With r2SCAN+rVV10, we obtain for a free-standing (-101) film of 8 cation layers cut from monoclinic (P21/c) HfO2 (with 3 H2O taken up on each face per 35 Å² cell) (remark: not checked against measurements; sensitive to the arrangement of H) a mean bond length in cation layer 7 (counted from the face with the higher vacuum level) of 2.119 Å and a mean bond length in cation layer 8 (counted from the face with the higher vacuum level) of 2.123 Å.
Calculations on the gas-phase reaction HfI4 + SiH3NHSiH3 → Hf(N(SiH3)2)I3 + HI (second reactant: a molecular model of an imide bridge; surface modeled: silicon nitride) with transition-state theory with Eckart tunneling on PW6B95-D3(BJ)//ωB97X-D3(BJ) (remark: not checked against measurements; another of the model's groups binds in the highest saddle, which may lie too low) yield a log10 of the rate constant in cm³ molecule⁻¹ s⁻¹ (100 °C, high-pressure limit) of -22.9, a log10 of the rate constant in cm³ molecule⁻¹ s⁻¹ (200 °C, high-pressure limit) of -21.2, a log10 of the rate constant in cm³ molecule⁻¹ s⁻¹ (300 °C, high-pressure limit) of -20.1 and a log10 of the rate constant in cm³ molecule⁻¹ s⁻¹ (400 °C, high-pressure limit) of -19.3.
With unimolecular rate theory on r2SCAN-D4//PBE0-D3(BJ), we obtain for gaseous Al(N(CH3)2)2(CH3O) (at 10 Pa with 100 Pa N2 as the bath gas) (remark: the same calculation in ωB97M-V missed its lab check on main-group rates) a log10 of the total one-step unimolecular decomposition rate in s⁻¹ (100 °C) of -9.6, a log10 of the total one-step unimolecular decomposition rate in s⁻¹ (200 °C) of -4.9, a log10 of the total one-step unimolecular decomposition rate in s⁻¹ (300 °C) of -1.7, a log10 of the total one-step unimolecular decomposition rate in s⁻¹ (400 °C) of 0.5 and a temperature at which the total one-step unimolecular decomposition rate reaches 0.01 s⁻¹ of 290 °C.
Calculations on a Hf atom (bonded to 4 N, and to N of the surface) of intact adsorbed Hf(NMe2)4 on NH2/NH-terminated a-Si3N4 (4.3 NH2 nm⁻², 4.3 NH nm⁻²) (coverage 0.86 × 10¹⁴ cm⁻²) with PBEsol ΔSCF on r2SCAN+rVV10 geometries (remark: not checked against measurements; one small patch, and a learned potential made the glass; the surface is metastable, as it has a lower form; a bond of the surface opens; less sure for a transition metal in a compound) yield a core-level Hf 4f7/2 binding-energy shift (relative to Hf bonded to 4 N in gaseous Hf(NMe2)4) of -0.19 eV.
With PBE0-D3(BJ) on r2SCAN+rVV10 geometries, we obtain for the reaction Y-O + HF → Y-F + H-O of one molecule with one Y-O bond in Y2O3 with an amorphous structure (attack on the Y of an YO6 unit at one 2.32 Å bond chosen for a low saddle point, leaving O shared by 3 Y at 96° and 131° to that bond) (remark: the same calculation in r2SCAN+rVV10 missed its lab check on reaction energies; a learned potential made the glass; other bonds change too; the search is unsure in glasses with a metal; the molecule falls apart with no barrier) a reaction energy (from the free gas and the empty glass, negative if favourable) of -2.08 eV.
Calculations on AlMe2Cl adsorbed on GaN(0001), with OH on three in four of the top Ga atoms and H2O on the rest (molecular adsorption, coverage 0.95 nm⁻²) with r2SCAN+rVV10 in VASP (remark: not checked against measurements; the slab has an unscreened polarization field; the surface is metastable, as it has a lower form) yield an adsorption energy (against half a free [AlMe2Cl]2 molecule) of -1.06 eV.
Calculations on the etch step H(g) → H (on the site's own Si), with the surface's Ge-Si (the named bond) parted (the first reaction of H• near the Si-Ge back bond of (*Ge)(*Si)(*SiH)SiH; Ge in place of one of the site's Si neighbours) on (2×1) Si(100) with H on every dimer atom, one each (periodic surface cell, 1.18 nm² in area) with r2SCAN+rVV10 (remark: this method missed its lab check on barriers; another bond may react more easily; no saddle was found; semilocal DFT tends to lower or remove radicals' barriers) yield an activation barrier (from the start of the path) of 0.00 eV.
Calculations on Ca/Nb co-doped tetragonal ZrO2 (P42/nmc) with 3.12% Ca and 6.25% Nb on the cation sites (unstressed, disorder represented by a single Zr29Nb2CaO64 quasirandom cell) with r2SCAN+rVV10 yield a density of 6.019 g/cm³ and an effective polar phonon frequency of 223 cm-1.
With r2SCAN, we obtain for substitutional Cl on Ni sites at the NiAl(110)/TaN(0001) interface (WC-type TaN, Ta-terminated) (areal solute density 1/1.51 nm⁻², commensurate 13:20 surface cells, θ = 16.1°, ε(TaN) = 1.5%, -0.6%) (remark: this method missed its lab check; an idealized interface, with no sites tried inside the TaN; the host has moments that may be an artifact; the conductor would break within itself first) a Rice-Wang change in the work of separation per solute atom (negative if embrittling) (solute on the NiAl fracture surface) of -3.47 eV and a change in the work of separation per area (solute on the NiAl fracture surface) of -0.37 J/m².
Calculations on a Si atom (in Br3Si; bonded to 3 Br, and to Ni of the surface) of reacted SiBr4 (split into Br3Si (on Al and Ni) and Br (on Al and Ni)) on bare (110) face of NiAl (coverage 1.08 × 10¹⁴ cm⁻²) with RPBE ΔSCF on r2SCAN+rVV10 geometries (remark: not checked against measurements; other products may be lower) yield a core-level Si 2p3/2 binding-energy shift (relative to Si bonded to 4 Br in gaseous SiBr4, after adding the adsorbate-free surface's work function) of -3.45 eV.
Calculations on a lone Ir adatom at a square-microfaceted A step on Cu(111) with transition-state theory on r2SCAN+rVV10 (remark: this method missed its lab check on barriers; the adatom is metastable, as it's lower once it enters or rearranges the surface) yield a rate per path of descending the step by a hop (25 °C) of 9.9e-09 s⁻¹, a rate per path of descending the step by a hop (100 °C) of 0.00013 s⁻¹, a rate per path of descending the step by a hop (250 °C) of 6.2 s⁻¹ and a rate per path of descending the step by a hop (400 °C) of 2500 s⁻¹.
Calculations on the etch step *RuOCl + *Cl → RuOCl2(g) (the Ru is an adatom, and takes Cl from the terrace) on Cl-covered Ru(0001) (1.0 Cl atoms per nm² on the terrace) (periodic surface cell, 1.01 nm² in area) with rev-vdW-DF2//r2SCAN+rVV10 (remark: not checked against measurements; its electronic state is in doubt) yield a reaction energy (to the adsorbed products, before desorption) of 0.86 eV.